Simulation summary

[r2SCAN] Y3IrGa3Si2 (space group P-62m): calculated band-gap energy (incl. SOC) = 0.00 eV
[r2SCAN] TlCuMnS3 (space group P21/m): plasma energy ħω_p = 1.91 eV, rms band velocity at the Fermi level = 3.02 ×10⁵ m/s, product of resistivity and mean free path = 44.0 ×10⁻¹⁶ Ω m², lowest Drude plasma frequency = 0.97 eV, highest plasma frequency ωp in any direction = 2.64 eV, resistivity–mean free path product along the best axis = 24.2 ×10⁻¹⁶ Ω m²
[r2SCAN] Au7Sb (space group C2/m): elastic tensor component C11 = 166 GPa, elastic tensor component C12 = 130 GPa, elastic tensor component C13 = 121 GPa, elastic tensor component C22 = 143 GPa, elastic tensor component C23 = 126 GPa, elastic tensor component C33 = 116 GPa
[r2SCAN] Y7Pd2Zn (space group P4/mbm): Fermi-level density of states = 1.15 per eV per atom
[r2SCAN] Zr2Ti4C3As3 (space group C2/c): mean Bader charge on zirconium atoms = 1.78 e, mean Bader charge on titanium atoms = 1.59 e, mean Bader charge on carbon atoms = -2.06 e, mean Bader charge on arsenic atoms = -1.25 e
[r2SCAN] Mg2Ni3Cu (space group R-3m): volume-normalized absorption cross section of a small nanosphere in water (400–700 nm) = 22 μm²/μm³, volume-normalized absorption cross section of a small nanosphere in water (700–1350 nm) = 4.7 μm²/μm³
[r2SCAN] BaTmNpO6 (space group P-31c): nearest-neighbour Np–O distance = 2.02 Å, nearest-neighbour Tm–O distance = 2.21 Å, nearest-neighbour Ba–O distance = 2.73 Å
[r2SCAN] Ru6Ga5Sb (space group Immm): calculated band-gap energy (incl. SOC) = 0.00 eV
[r2SCAN] ScTaRh2 (space group P4/mmm): lightness (L*) = 76, a* value = 0.00, b* value = 6, CIELAB chroma C* = 6
[r2SCAN] Co2Zr3B2N3 (space group I4/mmm): (ρλ)_max (worst transport axis) = 27.5 ×10⁻¹⁶ Ω m²
[r2SCAN] Ca3C3S (space group P1): shear modulus = 31.6 GPa, tensile modulus = 81.9 GPa, transverse contraction ratio = 0.29, density = 2.55 g/cm^3, bulk modulus = 63.7 GPa, universal elastic anisotropy (AU) = 4.2
[HSE06] Ag2Pt3O8 (space group C2/m): largest sphere-integrated Ag moment magnitude = 0.25 μB, largest sphere-integrated O moment magnitude = 0.20 μB, largest sphere-integrated Pt moment magnitude = 0.13 μB